Simulation summary

Calculations on a Fe3Cr/HfO2 stack with DFT (r2SCAN) (remark: a learned potential made the glass; this method failed a lab check: effective work function on HfO₂) yield an effective metal work function of 4.174 eV. Calculations on a crystalline TiWC2/ZrO2 stack with DFT (r2SCAN) (remark: a learned potential made the glass; this method failed its lab check) yield an effective metal work function of 4.256 eV. Calculations on crystalline Ti3MoC4 on amorphous HfO2 with 4.5 O/nm² between them with DFT (r2SCAN) (remark: a learned potential made the glass; this method failed its lab check) yield an effective metal work function of 3.888 eV. With DFT (r2SCAN), we obtain for an Al3Si/Al2O3 stack (remark: a learned potential made the glass; this method failed a lab check: effective work function on HfO₂) an effective metal work function of 3.623 eV. Calculations on crystalline W3VN4 on amorphous HfO2 with 2 O/nm² between them with DFT (r2SCAN) (remark: a learned potential made the glass; this method failed its lab check) yield an effective metal work function of 4.315 eV. With DFT (r2SCAN), we obtain for HfMn on amorphous HfO2 (remark: a learned potential made the glass; this method failed a lab check: effective work function on HfO₂) an effective metal work function of 3.586 eV. Calculations on a crystalline Ni3Ir/HfO2 stack, with 2 interfacial O atoms per nm² with DFT (r2SCAN) (remark: a learned potential made the glass; this method failed its lab check) yield an effective metal work function of 5.103 eV. Calculations on a largely disordered SrTl/HfO2 stack, with 4.5 interfacial O atoms per nm² with DFT (r2SCAN) (remark: a learned potential made the glass; this method failed its lab check) yield an effective metal work function of 3.457 eV. With DFT (r2SCAN), we obtain for a crystalline W3Ni/HfO2 stack, with 7 interfacial O atoms per nm² (remark: a learned potential made the glass; this method failed its lab check) an effective metal work function of 4.642 eV. Calculations on a W3Mo/ZrO2 stack with DFT (r2SCAN) (remark: a learned potential made the glass; this method failed a lab check: effective work function on HfO₂) yield an effective metal work function of 4.039 eV. Calculations on a BiHf/ZrO2 stack with DFT (r2SCAN) (remark: a learned potential made the glass; this method failed a lab check: effective work function on HfO₂) yield an effective metal work function of 3.655 eV. Calculations on a largely disordered Tl3Zr/Al2O3 stack, with 7 interfacial O atoms per nm² with DFT (r2SCAN) (remark: a learned potential made the glass; this method failed its lab check) yield an effective metal work function of 4.658 eV. With DFT (r2SCAN), we obtain for a crystalline Ti3TaN4/HfSiO4 stack (remark: a learned potential made the glass; this method failed its lab check) an effective metal work function of 3.914 eV. With DFT (r2SCAN), we obtain for an Al/ZrO2 stack (remark: a learned potential made the glass; this method failed a lab check: effective work function on HfO₂) an effective metal work function of 3.622 eV. Calculations on a crystalline Ru/Al2O3 stack with DFT (r2SCAN) (remark: a learned potential made the glass; this method failed its lab check) yield an effective metal work function of 4.769 eV. Calculations on VSi3 on amorphous ZrO2 with DFT (r2SCAN) (remark: a learned potential made the glass; this method failed a lab check: effective work function on HfO₂) yield an effective metal work function of 3.951 eV. With DFT (r2SCAN), we obtain for a largely disordered AlHf/Al2O3 stack, with 4.5 interfacial O atoms per nm² (remark: a learned potential made the glass; this method failed its lab check) an effective metal work function of 3.406 eV. With DFT (r2SCAN), we obtain for a crystalline MoC/HfO2 stack, with 4.5 interfacial O atoms per nm² (remark: a learned potential made the glass; this method failed its lab check) an effective metal work function of 4.344 eV. Calculations on a largely disordered Tc3Zr/HfO2 stack, with 7 interfacial O atoms per nm² with DFT (r2SCAN) (remark: a learned potential made the glass; this method failed its lab check) yield an effective metal work function of 4.238 eV. With DFT (r2SCAN), we obtain for a largely disordered LaRe/ZrO2 stack, with 7 interfacial O atoms per nm² (remark: a learned potential made the glass; this method failed its lab check) an effective metal work function of 3.411 eV. Calculations on a crystalline W3AlN4/HfO2 stack, with 2 interfacial O atoms per nm² with DFT (r2SCAN) (remark: a learned potential made the glass; this method failed its lab check) yield an effective metal work function of 5.031 eV. Calculations on a crystalline Rh/Al2O3 stack, with 4.5 interfacial O atoms per nm² with DFT (r2SCAN) (remark: a learned potential made the glass; this method failed its lab check) yield an effective metal work function of 5.922 eV. With DFT (r2SCAN), we obtain for a crystalline Zr3MoC4/Al2O3 stack, with 4.5 interfacial O atoms per nm² (remark: a learned potential made the glass; this method failed its lab check) an effective metal work function of 3.886 eV. Calculations on a Be/HfO2 stack with DFT (r2SCAN) (remark: a learned potential made the glass; this method failed a lab check: effective work function on HfO₂) yield an effective metal work function of 3.505 eV.